Within DFT-PBEsol, TaSiC2 [R3m] is found to have a N(E) within ~0.2 eV of E$_F$ of 0.383 states/eV per atom, a mean Fermi velocity ⟨v$_F$⟩ of 3.733 10⁵ m/s, a Hill shear modulus of 92.83 GPa, a Young's modulus E in the Hill approximation of 242.6 GPa, a stiffness matrix element C11 of 400.7 GPa and a stiffness matrix element C12 of 122.9 GPa.
Co$_2$Cu [I4/mcm] was studied in PW91, where its magnetic moment per atom equals 1.11 μB/atom.
BiBr$_3$ [P6$_3$22] (ε$_{biax}$ = -4.5% in the (0001) plane) was studied in DFT (LDA), where its harmonic mean of the directional hole effective masses equals 3.034 m_0, its E$_{strain}$ equals 18.24 meV atom⁻¹ and its average in-plane stress (tensile positive) equals -2.147 GPa.
Within GFN1-xTB (tight binding), GeSi$_2$ [Imma] (at p = 6 GPa) is found to have a V/N of 21.3 Å^3/atom.
Within DFT-PBE, InCuNiSn [Pmn21] is found to have a V/N of 17.7 Å^3/atom.
Within DFT-r2SCAN, Pb$_4$C$_3$Ge [Amm2] is found to have a longest C–X distance (X = first-shell neighbor) of 2.479 Å.
Within DFT-PBEsol, Au$_8$Sb$_3$As [P4mm] (lattice fixed to that of Cu$_8$Sb$_3$As) is found to have an avg. NN distance r$_{NN}$ of 2.464 Å and an Au-site bond distance averaged over the first neighbor shell of 2.690 Å.
Within DFT-PBEsol, Fe$_8$Co$_5$Ni$_3$ [P2/m] (ε$_{biax}$ = +1.6% in the (001) plane) is found to have a N(E) within ~0.4 eV of E$_F$ of 0.959 states/eV per atom, a near-E$_F$ spin polarization of -65.52 % and a highest spin magnetic moment among all atomic sites of 2.786 μ_B.
Within AM05, NaH [Fm-3m] is found to have an electron band mass of 0.47 m_0.
GeSi$_5$ [P3m1] (ε$_{biax}$ = +0.75% in the (0001) plane) was studied in GFN1-xTB (tight binding), where its lowest zone-center optical phonon frequency (negative if imaginary) equals 73.28 cm^-1.
A 2D sheet of Ge$_2$MoCrSe$_6$ was studied in DFT-r2SCAN (remark: not the ground state), where its magnetic moment per atom equals 0.60 μB/atom.
Within DFT-PBE, TiSiO$_4$ [Cmmm] is found to have a longest Ti–X distance (X = first-shell neighbor) of 2.020 Å.
Within DFT-PBE, AuCuSn$_8$ [C222] (uniaxial strain ε = +0.5% along [010]) is found to have a lattice parameter b of 11.78 Å.
Nb$_2$O$_5$ [Pmmn] was studied in r²SCAN+rVV10, where its formation energy per atom equals -2.90 eV atom⁻¹. In the lab, Nb2O5 (phase not stated) shows a formation enthalpy of -455.2 kcal/mol (298 K, combustion calorimetry).
Ca$_3$AsCl$_3$ [Pm-3m] was studied in AM05, where its electron band mass equals 0.42 m_0.
Within GLLB-SC, SnHf$_3$Se$_8$ [P-4] is found to have an electron band mass of 0.64 m_0.
Al$_3$P$_2$As [P3m1] was studied in DFT (LDA), where its bulk modulus K equals 85 GPa.
Within RPBE, InGa3N4 [P3m1] (remark: doubtful: it includes the strain energy of another functional's geometry) is found to have a formation energy per atom of -0.25 eV atom⁻¹.
LiGdOS [P4/nmm] was studied in DFT-PBE, where its formation energy per atom equals -2.43 eV atom⁻¹.
NbMo$_3$S$_8$ [P-6m2] (uniaxial strain ε = +1.5% along [0001]) was studied in PBE+D3(BJ), where its V/N equals 17.8 Å^3/atom.
Within DFT-PBE, BaSrTi$_2$O$_6$ [P4/mmm] is found to have a V/N of 12.7 Å^3/atom.
Ba$_2$SrZr$_3$O$_9$ [Pmm2] was studied in DFT-PBE, where its formation energy per atom equals -3.29 eV atom⁻¹.
CuPt-ordered GaAlAs$_2$ was studied in GFN1-xTB (tight binding) (remark: without LO-TO splitting), where its highest phonon wavenumber at q = 0 (without LO–TO splitting) equals 322 cm^-1.
Within DFT (LDA), CdGeSb₂Te₅ [P3m1] (under biaxial strain of +2% in the (0001) plane) is found to have a calculated E$_{gap}$ of 0.27 eV.